Simulation summary

As2Br3Cd4 in Pa-3
functional: r²SCAN+rVV10
energy of formation: -0.61 eV per atom

zircon-type cerium vanadate
functional: r²SCAN+U
energy of formation: -3.18 eV per atom

NiPtO4 (nickel platinum oxide) in P4122
functional: r²SCAN+U
energy of formation: -0.68 eV per atom

CdZn3Sb2Te3 in P2221
functional: r²SCAN+rVV10
energy of formation: -0.32 eV per atom

Ta-Ni-Ir compound Ta2Ni4Ir in C2/m
functional: DFT-r2SCAN
energy of formation: -0.37 eV per atom

LiO6ScTe2 in R3
functional: r²SCAN+D4
energy of formation: -2.00 eV per atom

CsCoO2 in I-42d
functional: r²SCAN+U
energy of formation: -1.38 eV per atom

MgTa2O6 in P42/mnm
functional: r²SCAN+rVV10
energy of formation: -3.19 eV per atom